Computed values

| crystal | space group | functional | median phonon energy weighted by contribution to the resistivity at 77 K [meV] |
|---|---|---|---|
| IrAl3 | P63/mmc | r2SCAN | 12 |
| η-AuSn4 | Ccce | PBEsol+SOC | 6.3 |
| LuV6Sn6 | P6/mmm | PBEsol+SOC | 4.7 |
| epsilon-Fe2N-type W2C | - | PBEsol+SOC | 13 |
| Ta4NbRh | Cmmm | r2SCAN | 17 |
| TiCu3 | Pmmn | r2SCAN | 14 |
| In3Se4 | R-3m | r2SCAN | 6.0 |
| Sc2Zr2N3 | C2/m | r2SCAN | 21 |
| Ti6CN | P-31c | r2SCAN | 18 |
| pyrite-type PdAs2 | - | r2SCAN | 15 |
| PrPtSn | Pnma | r2SCAN | 8.8 |
| Y5S7 | C2/m | r2SCAN | 16 |